Simulation summary

With LAK ΔSCF on r2SCAN geometries, we obtain for a Ta atom (bonded to 5 N at 2.08 to 2.75 Å and 1 Cl at 2.48 Å; bonded to the added Cl; in the electrode's outer plane) at Cl on O's site (2.2 Å into the monoclinic HfO2(001) from the electrode's outer plane) in a stack of TaN(001)/monoclinic HfO2(001)/TaN(001) (remark: atoms' shifts narrowly missed their lab check; one small model of the interface; the stack has a lower, rebuilt form) a shift in Ta 4f core-electron binding energy (CEBE) on going from TaF5 gas (vacuum-level zero) to the solid (Fermi-level zero) of -11.60 eV and a Ta 4f binding energy shift with respect to the average peak position within the electrode without the defect of 0.27 eV.